Calculated properties

[rev-vdW-DF2] the reaction Ru(C6H6)* + O* → Ru* + cyclo[CH(O)CHCHCHCHCH]* on Ru(0001) (remark: the saddle is only one stage's, and another may be higher; the barrier may be too low, as DFT didn't follow the whole path; DFT didn't follow the whole path): d(Ru–C) at the transition state for the bond being cleaved = 2.71 Å, forming C-O bond distance at the TS = 1.43 Å, imaginary frequency of the transition state (magnitude, rigid slab) = 66 cm^-1, net atomic Bader charges summed over the adsorbate in the transition state = -1.05 e, ZPE correction to Ea,fwd = -0.10 eV
[rev-vdW-DF2] the reaction Ru(CH3CH(CH2)CH3)Cl(CO)3* + H* → RuCl(CO)3* + CH3CH(CH3)CH3* on Al-terminated RuAl(100): d(Ru–C) at the transition state for the bond being cleaved = 2.57 Å, forming C-H bond distance at the TS = 1.79 Å, imaginary frequency of the transition state (magnitude, rigid slab) = 847 cm^-1, net atomic Bader charges summed over the adsorbate in the transition state = -2.46 e, ZPE correction to Ea,fwd = -0.05 eV
[rev-vdW-DF2] reaction Ru(tmm)* → Ru* + tmm* on Ru/Si-terminated CsCl-type RuSi(110), tmm: trimethylenemethane: d(Ru–C) at the transition state for the bond being cleaved = 2.92 Å, imaginary frequency of the transition state (magnitude, rigid slab) = 73 cm^-1, net atomic Bader charges summed over the adsorbate in the transition state = -1.53 e, ZPE correction to Ea,fwd = -0.06 eV